{"compound": "methylated a-SiO2 slab modeling SiOCH, bearing 2.8 Si-CH3 groups and 1.4 OH groups per nm²", "system": "H2O adsorbed on a full inhibitor layer of (dimethylamino)trimethylsilane (bound by SiMe3(NMe2) + H* → SiC3H9* + C2H7N; 0.7 per nm²), A = 1.45 nm², P = 10 Pa", "method": "transition-state theory on optB88-vdW//r2SCAN+rVV10", "remark": "r2SCAN+rVV10 missed its lab check on layers' densities and losses; one patch of a glass that a learned potential made; the slab may have a lower form", "log10 of the equilibrium site occupancy (fraction of sites) by the intact molecule at 250 °C, neglecting reactions": -7.5}
{"compound": "a-InGaZnO4 (low density, 5.53 g/cc)", "system": "O atom (bonded to 3 In and 1 Zn; 2.21 Å from the defect) at an O vacancy (charge +2; the missing O was bonded to 3 In and 1 Ga; nearest metals Ga at 2.1 Å, In at 2.4 Å, In at 2.4 Å, In at 2.6 Å and In at 3.1 Å)", "method": "r2SCAN meta-GGA", "remark": "such values missed their lab check; a learned potential made the glass", "¹⁷O quadrupole coupling constant (C_Q) [MHz]": -2.39, "η_Q": 0.17}